Simulation summary

## In2TeSe in R3m, rhombohedral
PBE+D3(BJ) results
remark: doubtful: the gap is so narrow that the bands may be crossed or inverted
theoretical VBM–CBM gap: 0.1 eV

## tungsten mononitride (WN) in P63/mmc, hexagonal
GGA-PBE results
DOS near EF (about ±0.2 eV): 0.408 states/eV per atom

## In2GaAlS6 in R3
HSE06@PBE results
theoretical minimum direct band gap: 2.116 eV

## TaNb2AsO10 in Amm2
r²SCAN results
wavenumber of the lowest-lying optical phonon at the Brillouin zone centre (negative if imaginary): 60.46 cm^-1

## TiZrHfN3 in P3m1, trigonal, -0.8% (0001) biaxial strain
LDA results
DOS near EF (about ±0.4 eV): 0.331 states/eV per atom
energy difference ΔE with respect to the unstrained lattice: 2.386 meV/atom
average in-plane stress (tensile positive): -4.277 GPa

## Sn2S3Se, sheet, +3% uniaxial strain along the shortest lattice vector
LDA results
energy difference ΔE with respect to the unstrained lattice: 7.360 meV/atom
2D uniaxial stress σ (positive in tension): 1.963 N/m

## VTiSi4 in F222, orthorhombic
GGA-PBEsol results
DOS near EF (about ±0.2 eV): 0.327 states/eV per atom

## MoTi3Zr3N7 in Cm, monoclinic
GGA-PBE results
theoretical VBM–CBM gap: 0.0 eV

## GeSiO4 in Fmmm, orthorhombic, at 3 gigapascals
GGA-PBE results
volume: 20 Å3/atom

## GeS, sheet, +3% biaxial strain in its plane
rSCAN results
remark: doubtful: it relaxed to a cell whose proportions differ from the given one's by over 8%
wavenumber of the lowest-lying optical phonon at the Brillouin zone centre (negative if imaginary): 97.26 cm^-1

## PtSSe in P3m1, P3m1 order with 40% unlike pairs
PBE+D3(BJ) results
volume: 18 Å3/atom

## Mg8S5Se3 in P3m1, trigonal
GGA-PBEsol results
electron effective mass m*: 0.23 m_e